| compound | system | theory | remark | Rh 3d5/2 binding energy (referenced to the Fermi level, calibrated to one measured line) [eV] | Rh 3d5/2 binding energy shift relative to the substrate peak [eV] |
|---|---|---|---|---|---|
| pristine Rh(111) | surface Rh atom (bonded to 9 Rh, and to Cl and W of the adsorbate; 0.1 Å above the adsorbate-free surface's top heavy atom; one of 2 alike) beside the adsorbed product of the step WCl4* → WCl3* + Cl* (earlier: WCl5 dissociates at its bond to Cl), adsorbed at a surface density of 1.01 × 10¹⁴ per cm² | PBEsol ΔSCF on r2SCAN+rVV10 geometries | its lab check passed, but had no case like this; the product may have lower forms | 306.80 | -0.42 |